DFT results

ordered FeCu2Al2.5In1.5 (C2)
functional: r2SCAN
Al–neighbour distance averaged over the 11 closest atoms: 2.776 Å
In–neighbour distance averaged over the 11 closest atoms: 2.822 Å

Zr4Pt2Pd2Al3Ga (Imm2)
functional: r2SCAN
Al–neighbour distance averaged over the 11 closest atoms: 2.877 Å